Calculated properties

Task: estimate the HSE06 on r2SCAN+rVV10 geometries result for monoclinic P21/c Hf0.5Zr0.5O2 co-doped with Y (6.25%) and Ta (6.25%) on the cation sublattice (Hf14Zr14Y2Ta2O64 SQS supercell, one configuration, matched to the polar phase's (001) plane at 0% biaxial strain, own lowest-energy orientation) (remark: not checked against measurements).
Answer: energy relative to the polar orthorhombic Pca2_1 film -49.2 meV per formula unit

Q: What does HSE06 on r2SCAN+rVV10 geometries give for polar orthorhombic Hf0.5Zr0.5O2 (space group 29) with cation-site Ga at 12.5% and compensating O vacancies on 3.12% of the O sublattice (Hf14Zr14Ga4O62 SQS supercell, one configuration, matched to the polar phase's (111) plane at 0% biaxial strain, own lowest-energy orientation) (remark: not checked against measurements)?
A: The energy relative to the polar orthorhombic Pca2_1 film is -2.5 meV per formula unit.

Task: estimate the HSE06 on r2SCAN+rVV10 geometries result for monoclinic P21/c ZrO2 with 3.12% cation-site Be doping and 1.56% of O sites vacant for charge compensation (Zr31BeO63 SQS supercell, one configuration, matched to the polar phase's (111) plane at 0% biaxial strain, own lowest-energy orientation) (remark: not checked against measurements; the monoclinic phase is strongly distorted).
Answer: energy relative to the polar orthorhombic Pca2_1 film 9.6 meV per formula unit

Q: What does DFT-LDA give for the tetragonal (P42/nmc) phase of Hf0.5Zr0.5O2 doped with Er on 6.25% of cation sites, with 1.56% of the O sites vacant for charge compensation (Hf15Zr15Er2O63 SQS supercell, one configuration, matched to the polar phase's (111) plane at +2% biaxial strain, own lowest-energy orientation) (remark: the same calculation in r2SCAN+rVV10 missed its lab check; the tetragonal cell is distorted, and is tetragonal only on average)?
A: The energy relative to the polar orthorhombic Pca2_1 film is -1.8 meV per formula unit.

Q: What does r2SCAN meta-GGA give for tetragonal (P42/nmc) HfO2 with La on 6.25% of the cation sites and compensating vacancies on 1.56% of the O sites (clamped to the polar phase's (111) plane at -1% biaxial strain, in its own lowest orientation, one quasi-random Hf30La2O63 cell) (remark: the same calculation in r2SCAN+rVV10 missed its lab check; the tetragonal cell is distorted, and is tetragonal only on average)?
A: The energy relative to the polar orthorhombic Pca2_1 film is 28.6 meV per formula unit.

Task: estimate the HSE06 on r2SCAN+rVV10 geometries result for antipolar orthorhombic (Pbca) Hf0.5Zr0.5O2 with uncompensated vacancies on 1.56% of the O sites (clamped to the polar phase's (001) plane at +2% biaxial strain, in its own lowest orientation, one quasi-random Hf16Zr16O63 cell) (remark: not checked against measurements).
Answer: energy relative to the polar orthorhombic Pca2_1 film -12.6 meV per formula unit

Q: What does DFT-LDA give for polar orthorhombic (Pca21) Hf0.5Zr0.5O2 with Ti on 12.5% of the cation sites (clamped to the polar phase's (111) plane at -2% biaxial strain, in its own lowest orientation, one quasi-random Hf14Zr14Ti4O64 cell) (remark: not checked against measurements)?
A: The energy relative to the polar orthorhombic Pca2_1 film is -0.5 meV per formula unit.

Q: What does r2SCAN+rVV10 give for tetragonal (P42/nmc) Hf0.5Zr0.5O2 with Sr on 3.12% of the cation sites and compensating vacancies on 1.56% of the O sites (clamped to the polar phase's (111) plane at +1% biaxial strain, in its own lowest orientation, one quasi-random Zr16Hf15SrO63 cell) (remark: this method missed its lab check)?
A: The energy relative to the polar orthorhombic Pca2_1 film is 32.9 meV per formula unit.

Q: What does r2SCAN meta-GGA give for monoclinic P21/c ZrO2 co-doped with La (6.25%) and Nb (6.25%) on the cation sublattice (Zr28La2Nb2O64 SQS supercell, one configuration, matched to the polar phase's (001) plane at +2% biaxial strain, own lowest-energy orientation) (remark: not checked against measurements)?
A: The energy relative to the polar orthorhombic Pca2_1 film is -59.5 meV per formula unit.

Q: What does r2SCAN+rVV10 give for Lu:Hf0.5Zr0.5O2 in the antipolar Pbca phase, 6.25 cation% Lu, with compensating V_O on 1.56% of O sites (Hf15Zr15Lu2O63 SQS supercell, one configuration, matched to the polar phase's (111) plane at -2% biaxial strain, own lowest-energy orientation) (remark: not checked against measurements)?
A: The energy relative to the polar orthorhombic Pca2_1 film is -15.4 meV per formula unit.

Task: estimate the DFT-LDA result for La:ZrO2 in the antipolar Pbca phase, 6.25 cation% La, with compensating V_O on 1.56% of O sites (Zr30La2O63 SQS supercell, one configuration, matched to the polar phase's (111) plane at +2% biaxial strain, own lowest-energy orientation) (remark: not checked against measurements).
Answer: energy relative to the polar orthorhombic Pca2_1 film -6.5 meV per formula unit

Q: What does r2SCAN+rVV10 give for ZrO2 with the monoclinic P21/c structure, N incorporated on 3.12% of anion sites, O-site vacancies (1.56%) providing charge compensation (sharing the in-plane lattice of the polar phase's (001) film at -2% biaxial strain, in the orientation where its own energy is lowest, Zr32O61N2 computational cell) (remark: not checked against measurements)?
A: The energy relative to the polar orthorhombic Pca2_1 film is -28.7 meV per formula unit.